- Mo(100) + 1.3 S/nm² (adsorbed on the bare surface), 0.79 nm² surface cell: r²SCAN+rVV10 (remark: a rebuilt layer, which a real surface needn't reach; from a provisional projection; r2SCAN+rVV10's magnetism here may be an artefact) S-Mo ICOHP (avg.), added S attached to 5 Mo -2.30 eV, average covalent bond order ICOBI between S and Mo for newly added S bonded to 5 Mo 0.36